DFT results

r²SCAN predicts that Li4TmY3Se8 in R-3m has a m* of holes parallel to the (001) plane of 1.9 m0 and a hole mass parallel to the c-axis of 0.36 m0.